Computed values

According to GGA-PBEsol, hexagonal CoPd intermetallic (space group P-6m2) has an atomic volume of 12.8 Å^3/atom.
At the GGA-PBE level, rhombohedral magnesium tin arsenide (MgSnAs2) (space group R3m) (-0.75% uniaxial strain along [11-20]) (remark: doubtful) shows a N(E) within ~0.2 eV of EF of 0.074 states/eV per atom.
At the GGA-PBEsol level, monoclinic HfTi3Si2Ge2 (space group Pm) (-0.75% biaxial strain in the (001) plane) shows a N(E) within ~0.2 eV of EF of 0.303 states/eV per atom, an E_strained − E_unstrained of 1.532 meV/atom and an average of the two in-plane principal stresses (tension taken as positive) of -1.985 GPa.
Measurements on HgCr2S4 (Fd-3m) find an ordered moment of 2.71 μB (for Cr, 4.2 K). According to GGA-PBE, HgCr2S4 (space group Fd-3m) has a N(E) within ~0.4 eV of EF of 0.069 states/eV per atom, a spin polarisation of the electronic states near the Fermi level of 37.27 % and a maximum atom-resolved spin moment of 2.870 μ_B.
At the SevenNet-l3i5 (machine-learned potential) level, orthorhombic InB2N3 (space group Cmc21) shows a bulk modulus K of 234 GPa.
According to r²SCAN, hexagonal tungsten rhenium sulfide (WReS4) (space group P-6m2) (remark: doubtful: it includes the strain energy of another functional's geometry) has a ΔEf of -0.61 eV per atom.
At the GGA-PBEsol level, cubic NiFe2 intermetallic (space group Fm-3m) shows a magnetic moment of 2.16 μB per atom.
According to GGA-PBEsol, tetragonal NbNiAl2 intermetallic (space group I-4m2) (+3% shear strain between [110] and [001]) has a N(E) within ~0.2 eV of EF of 0.845 states/eV per atom, an average Fermi velocity of 2.903 10⁵ m/s, an E_strained − E_unstrained of 1.879 meV/atom and a σ_shear of 1.443 GPa.
At the SevenNet-l3i5 (machine-learned potential) level, trigonal HfZrSiN3 (space group P3m1) shows a bulk modulus K of 227 GPa.
According to LDA+U, orthorhombic ZrSn2GeO8 (space group Cmm2) has an atomic volume of 11.6 Å^3/atom.
At the GGA-PBE level, trigonal In2PSb (space group P3m1) (at 2 GPa) shows a N(E) within ~0.2 eV of EF of 0.039 states/eV per atom.
At the GGA-PBEsol level, rhombohedral lutetium bismuth aluminum oxide (LuBiAl2O6) (space group R3) (+2.4% biaxial strain in the (0001) plane, other dimensions held) shows a calculated smallest valence-to-conduction band gap at the same k-point of 2.731 eV.